## Ba₈Mg₂InSn (#139)
r²SCAN results
density of states within about 0.4 eV of the Fermi level: 0.908 states/eV per atom
energy of mixing from Ba4MgIn and Ba4MgSn in the P4/mmm structure: -2.672 meV/atom

## LaPt₂Zn₂ (#139)
r²SCAN results
remark: doubtful
lattice constant c: 11.85 Å

## ordered Sc₄Pt₃Sn₀.₅Ge₀.₅ (#42)
r2SCAN+rVV10 results
density of states within about 0.4 eV of the Fermi level: 0.636 states/eV per atom

## Pb₂Zr₃O₈ (#12)
PBEsol results
volume: 15.6 Å³/atom

## Cs₂RbFeF₆ (110) surface (#225), 9.7 Å film
HSE06 results
surface energy: 0.31 J/m2

## BaSrZnAl (#160), K_Sr, 1 in 7
optB88-vdW results
substitution energy: 0.69 eV

## GaAlBN3 (Cmc21), neutral N vacancy (site 1 of 3), 24-atom cell, from the pure elements
PET-OMat-S (machine-learned potential) results
formation energy: 3.83 eV

## Zr₂Sn (#139)
WC results
density of states within about 0.2 eV of the Fermi level: 0.745 states/eV per atom
mean Fermi velocity: 2.735 10⁵ m/s

## ordered PbSi₀.₅Ge₀.₅O₃ (#225)
vdW-DF results
shear modulus (Hill average): 93.46 GPa
Young's modulus (Hill average): 229.8 GPa
energy of mixing from PbSiO3 and PbGeO3 in the Pm-3m structure: -4.704 meV/atom
Poisson's ratio (Hill average): 0.229
longitudinal speed of sound in a polycrystal: 5.556 km/s
transverse speed of sound in a polycrystal: 3.293 km/s

## Mg3Y3IrZn2 (P-62m)
PBEsol results
lowest optical phonon at the zone centre (negative if imaginary): 83.10 cm⁻¹

## Mg2Cd2Se3Te (R3m), (11-20) surface, 10.8 Å film
BEEF-vdW results
computed smallest direct gap: 1.528 eV

## ordered ZnS₀.₈Se₀.₂ (100) surface (#119), 3.8 Å film
HSE06 results
ionization potential: 6.53 eV

## CuCo2As2O8 (P-1), Ge substituting for As, 1 in 8
PBEsol results
net spin moment of the cell: 29 μB
largest spin moment on one atom: 2.632 μB

## Mg3Ga2Al, (010) film, about 7 Å thick ({001} on the underlying tetragonal axes), with Cd for the outermost Mg
PBEsol results
density of states within about 0.2 eV of the Fermi level: 0.451 states/eV per atom

## InP (#136)
HSE06 results
computed smallest direct gap: 1.509 eV
measured: InP (sphalerite, F-43m): band gap 1.35 eV (at Γ)

## Ba₃Hf₂MnO₉ (#164)
HSE06 results
computed widest gap near the Fermi level: 3.721 eV
computed gap between filled and empty levels: 3.721 eV
largest spin moment on one atom: 2.776 μB

## Ti₄V₂C₃N₃ (#99), Vac_Ti⁰ (site 2 of 4), 48-atom cell, from the pure elements
LDA results
remark: doubtful: it includes the strain energy of another functional's geometry
formation energy: 7.09 eV

## Cd₃Mg₃Se₅Te (#8)
PBEsol results
electron effective mass: 0.11 m_e

## orthorhombic BeSiN₂ (100) surface (#33), 12.4 Å film
SCAN results
remark: doubtful: it includes the strain energy of another functional's geometry
surface energy: 2.65 J/m2

## ordered Sn₀.₄Ge₀.₂Si₀.₄ (#2), Pb_Sn (next to 1 Ge, 2 Si and 1 Sn), 1 in 12
HSE12s results
density of states within about 0.4 eV of the Fermi level: 0.042 states/eV per atom

## ordered Hf₄Al₀.₅Ga₀.₅GeB₂ (#44)
PET-OMat-S (machine-learned potential) results
remark: doubtful: the cells may differ in a second way, such as a distortion that only some of them made, so their differences needn't come from the stated change
energy of mixing from Hf4GaGeB2 and Hf4AlGeB2 in the P-6m2 structure: 0.491 meV/atom

## Pb₃S₂Br₂ (001) surface (#12), 7.6 Å film
HSE06 results
computed band gap: 2.44 eV

## Sc3GaO (P63/mmc), Al substituting for Ga, 1 in 6
PBEsol results
density of states within about 0.4 eV of the Fermi level: 0.793 states/eV per atom

## La₂AuCu₂ (#127), Cd_Cu, 1 in 12
TM results
density of states within about 0.4 eV of the Fermi level: 0.842 states/eV per atom